DFT results

Crystal; Symmetry; Theory; Result
C8H8Cl2CuN4O8; C2/c; HSE06; magnitude of the largest Cu magnetic moment within atomic spheres 0.72 μB
Pd4Pt2Au3; C2/m, monoclinic; r²SCAN; elastic tensor component C46 0.0 GPa
Y2Ru2Zn15; R-3m, rhombohedral; r²SCAN; "hyperbolic bandwidth 0.00 eV; absorptive part ε2 of the interband dielectric function averaged from 800 to 2500 nm 63"
Zr3NiRhAuZn3; P-6, hexagonal; r²SCAN; Fermi-level density of states 0.54 per eV per atom